DFT results

VAgP2O7 in P21/c, #14 / r²SCAN+U / largest local moment 1.55 μB / Js 0.18 T / energy by which FM order is favored over the best competing order 1 meV per magnetic atom